Computed values

With r2SCAN+rVV10, we obtain for CaPdGe in No. 14 a theoretical band gap of 0.00 eV. Calculations on rutile-type RuO2 (100) (8.9 Å thick layer) with DFT (LDA) yield a density of states within about 0.2 eV of the Fermi level of 0.586 states/eV per atom. Calculations on ordered PtGe0.5Sn0.5 (001) in No. 59 (13.7 Å thick layer) with r2SCAN+rVV10 (remark: doubtful) yield a work function of 4.61 eV. With DFT-r2SCAN, we obtain for BaAsF in No. 63 a lattice constant a of 4.513 Å, a lattice constant b of 14.75 Å, a lattice constant c of 4.331 Å, a density of 5.329 g/cm³, a mean distance to the nearest neighbour of 2.599 Å and a shortest distance between two atoms of 2.489 Å. Calculations on Sb on the P site (next to 2 Hf and 4 Zr) in ordered Hf0.25Zr0.75P in No. 221 (1 of 16 replaced) with HISS yield a density of states within about 0.4 eV of the Fermi level of 0.349 states/eV per atom. Calculations on 3C-SrIrO3 (100) (8.4 Å thick layer) with DFT-r2SCAN yield a mean distance to the nearest neighbour of 2.051 Å, a distance between the film's outermost nuclei of 8.150 Å and a shortest distance between two atoms of 1.828 Å. With DFT-r2SCAN, we obtain for a (10-11) film of Sr4In2Ga (about 14 Å thick (on the ordered crystal's own axes), with Ca for the outermost Sr) a density of states within about 0.2 eV of the Fermi level of 0.941 states/eV per atom. With SOGGA, we obtain for Ge on the Ga site (site 3 of 5) in Ga5Al3N7P in No. 156 (1 of 15 replaced) a substitution energy of 2.42 eV. With r2SCAN+rVV10, we obtain for a neutral missing W atom in Ta2NbWS8 in No. 156 (48-site supercell) a mean outward shift of the defect site's first shell of neighbours of 0.074 Å and a largest shift of a host atom of 0.115 Å. Calculations on TiV2 (110) in No. 139 (8.6 Å thick layer) with HSEsol yield a theoretical band gap of 0.00 eV. Calculations on Nb on the Ta site (site 1 of 2) in Ta3Mo13 in No. 38 (1 of 6 replaced) with DFT-PBEsol yield a density of states within about 0.4 eV of the Fermi level of 0.535 states/eV per atom. Calculations on Fe8Ni (100) in No. 139 (8.4 Å thick layer) with DFT-r2SCAN yield a magnetic moment of 2.69 μB/atom.